Computed values

Calculations on alpha-lithium iron(III) phosphate with r²SCAN+U yield a maximum spin moment within an atomic sphere of 3.99 μ_B and a relative energy of the lowest-lying non-altermagnetic spin structure (lowest altermagnet taken as zero) of -3.7 meV per magnetic atom.
With r2SCAN, we obtain for VCoIr (P6₃/mmc) a maximum spin moment within an atomic sphere of 1.27 μ_B.
With r2SCAN, we obtain for MoCoZn (I4mm) a maximum spin moment within an atomic sphere of 1.55 μ_B.
Calculations on CoRh₃Pt₂ (C2/m) with r2SCAN yield a maximum spin moment within an atomic sphere of 2.30 μ_B.